Computed values

r2SCAN shifted to the HSE06 gap predicts that Cd5OS4 (No. 119) has a n(0) of 2.32, a high-frequency dielectric constant of 5.37, a 589 nm refractive index of 2.53, a birefringence in the long-wavelength limit of 0.034, a Δn(589 nm) of 0.085 and an absorption threshold for vertical transitions at α = 1 μm⁻¹ of 1.76 eV.
r2SCAN+rVV10 gives Mg2TeS (No. 160) an EFG Vzz (Te) of 10.7 ×10²¹ V/m², an EFG asymmetry parameter η at the Te site of 0.00, an EFG Vzz (S) of -2.40 ×10²¹ V/m², an EFG asymmetry parameter η at the S site of 0.00, an abs(CQ) for S of 4.03 MHz and a highest nuclear quadrupole resonance frequency of sulfur of 2.02 MHz.